Simulation summary

Crystal	Symmetry	System	Functional	Remark	Result
NiFeB<sub>2</sub>	Pmn2<sub>1</sub>, orthorhombic	sheared by +2.25% between the [001] and [010] axes	optB88-vdW	doubtful	density of states within about 0.2 eV of the Fermi level 0.346 states/eV per atom
ordered PtGe<sub>0.5</sub>Si<sub>0.5</sub>	Pmc2<sub>1</sub>, orthorhombic	ε<sub>biax</sub> = +1.5% in the (001) plane	r²SCAN	-	volume 16.0 Å³ per atom